DFT results

We ran PBEsol on In diffusion along the (10-12)[1-210] symmetric tilt grain boundary in hcp Ru (remark: the same calculation in r2SCAN missed its lab check) and found that its relative energy of substitutional In, referenced to the most stable In state there is 0.00 eV and its energy difference between the substitutional In–vacancy pair on Ru sites and the most stable state of In there is 1.06 eV.